Computed values

Ir6Pb5Ge in R32, no. 155 by PBEsol => electronic DOS in a window of about ±0.4 eV centered on the Fermi energy 0.490 states/eV per atom, isotropic shear modulus μ (Hill approximation) 46.77 GPa, modulus of elasticity (Hill average) 126.9 GPa, highest Γ-point phonon frequency of the simulation cell 211.7 cm^-1, IrPb–IrGe mixing energy (P63/mmc endmembers as reference) 7.543 meV atom⁻¹, ν (Hill average) 0.357
CoMn in Pm-3m, no. 221 by HSE06 => electronic DOS in a window of about ±0.4 eV centered on the Fermi energy 0.719 states/eV per atom, spin polarisation near the Fermi level -66.76 %, highest spin moment of any atom 3.982 Bohr magnetons
GaAl7N4Sb4 in R3m, no. 160 by r2SCAN => electronic DOS in a window of about ±0.4 eV centered on the Fermi energy 0.266 states/eV per atom
CuIr3 in Cmmm, no. 65 by MS1 => electronic DOS in a window of about ±0.4 eV centered on the Fermi energy 1.302 states/eV per atom